DFT results

Within DD-r2SCAN, Mn on Ga's site next to a vacancy of N in wurtzite GaN [P63mc] (net spin 4 μB at charge +1 and 5 μB at charge 0, in a metastable form at charge +1) (remark: such values missed their lab check) is found to have an emission linewidth at 0 K for electron capture by the +1 charge state of 0.44 eV.
Mg on Si's site next to Mg on Si's site in 4H-SiC [P63mc] (on the hexagonal site of Si and the quasi-cubic site of Si, net spin 2 μB at charge 0 and 3 μB at charge -1, in a metastable form at charge 0) was studied in HSE06 hybrid DFT (remark: may be a broken-symmetry spin state; the spin is unsure; such values missed their lab check), where its emission linewidth at 0 K for electron capture by the 0 charge state equals 0.34 eV.
The point defect Au_Al in aluminum nitride (net spin 2 μB at charge +2 and 3 μB at charge +1) was studied in HSE06 hybrid DFT (remark: such values missed their lab check), where its emission linewidth at 0 K for electron capture by the +2 charge state equals 0.47 eV.
The point defect V_S in zinc-blende ZnS [F-43m, no. 216] (net spin 0 μB at charge +2 and 1 μB at charge +1) was studied in HISS (remark: one charge is never the lowest (negative U); such values missed their lab check), where its emission linewidth at 0 K for electron capture by the +2 charge state equals 0.25 eV and its emission bandwidth at 0 K for hole capture by a center of charge +1 equals 0.32 eV.
N on C's site next to a vacancy of C in C [Fd-3m] (net spin 0 μB at charge +1 and 1 μB at charge 0) was studied in DD-r2SCAN (remark: may be a broken-symmetry spin state; such values missed their lab check), where its emission linewidth at 0 K for electron capture by the +1 charge state equals 0.26 eV and its emission bandwidth at 0 K for hole capture by a center of charge 0 equals 0.22 eV.
N on O's site in HfZrO4 [Pc] (on the O site with 2 Hf + 2 Zr neighbours at a mean 2.19 Å, and after taking an electron on the O site with 2 Hf + 2 Zr neighbours at a mean 2.19 Å, net spin 0 μB at charge +5 and 1 μB at charge +4, in a metastable form at charge +4) was studied in HSE06 hybrid DFT (remark: it has rearranged away from the named sites; one charge is never the lowest (negative U); an unsure charge correction; a lower structure may be missing; the host also self-traps holes; such values missed their lab check), where its emission bandwidth at 0 K for hole capture by a center of charge +4 equals 0.47 eV.
The point defect Bi_Ti in anatase (titanium dioxide) (net spin 0 μB at charge +1 and 1 μB at charge 0) was studied in r2SCAN meta-GGA (remark: one charge is never the lowest (negative U); the host also self-traps holes; such values missed their lab check), where its emission bandwidth at 0 K for hole capture by a center of charge 0 equals 0.56 eV.
Within HISS, V_O-V_O in baddeleyite-type hafnium oxide (on the O site with 4 Hf neighbours at a mean 2.20 Å and the O site with 3 Hf neighbours at a mean 2.08 Å, net spin 1 μB at charge +1 and 0 μB at charge 0) (remark: the host also self-traps holes; such values missed their lab check) is found to have an emission bandwidth at 0 K for hole capture by a center of charge 0 of 0.45 eV.
Within r2SCAN meta-GGA, S_O-V_Ga in beta-gallium oxide (on the Ga site with 4 O neighbours at a mean 1.84 Å and the O site with 3 Ga neighbours at a mean 1.87 Å, net spin 1 μB at charge +2 and 0 μB at charge +1, in a metastable form at charge +1) (remark: it has rearranged away from the named sites; one charge is never the lowest (negative U); the same atoms are lower as another defect; the host also self-traps holes; such values missed their lab check) is found to have an emission bandwidth at 0 K for hole capture by a center of charge +1 of 0.51 eV.
Within HSE06 hybrid DFT, Si_N-H_i in beta-silicon nitride (on the N site with 3 Si neighbours at a mean 1.74 Å, net spin 1 μB at charge -1 and 0 μB at charge -2, in a metastable form at charge -1) (remark: one charge is never the lowest (negative U); the pair isn't bound at some charges; such values missed their lab check) is found to have an emission linewidth at 0 K for electron capture by the -1 charge state of 0.67 eV and an emission bandwidth at 0 K for hole capture by a center of charge -2 of 0.54 eV.